{"compound": "Mg2Pd3As2", "space_group": "C2/m, monoclinic", "system": "neutral Pd_Mg, 28-atom host supercell, chemical potentials taken from the elemental phases", "method": "MACE-MPA-0 (machine-learned potential)", "remark": "doubtful: it relaxed to a cell whose proportions differ from the given one's by over 8%", "ΔEf [eV]": 0.9}
{"compound": "Ca2Pt4NiGe3", "space_group": "P-4m2, tetragonal", "system": "neutral C_i, 30-atom host supercell, chemical potentials taken from the elemental phases", "method": "PET-MAD-S 1.6 (machine-learned potential)", "ΔEf [eV]": 2.1}
{"compound": "Cd2HgSe3", "space_group": "P21, monoclinic", "system": "neutral V_Se (site 2 of 3), 24-atom host supercell, chemical potentials taken from the elemental phases", "method": "MACE-MPA-0 (machine-learned potential)", "ΔEf [eV]": 1.6}
{"compound": "Cd3ZnSe2Te2", "space_group": "Amm2, orthorhombic", "system": "neutral V_Se (next to 2 Cd and 2 Zn), 32-atom host supercell, chemical potentials taken from the elemental phases", "method": "PET-OMat-S+D3(BJ) (machine-learned potential)", "ΔEf [eV]": 2.8}